Calculated properties

We ran MACE-MPA-0 (machine-learned potential) on Al2Co (P4/mmm, No. 123) and found that its formation energy is -0.43 eV/atom.

When ordered CuS0.75Se0.25 (P3m1, No. 156) is calculated with MACE-MPA-0 (machine-learned potential), the formation energy is -0.18 eV/atom.

When ordered PtGe0.25Si0.75 (Pmc2_1, No. 26) is calculated with PBE (remark: doubtful: it includes the strain energy of another functional's geometry), the formation energy is -0.60 eV/atom.

We ran optB88-vdW on AlBN2 (Pmm2) (remark: doubtful: it includes the strain energy of another functional's geometry) and found that its formation energy is -1.07 eV/atom.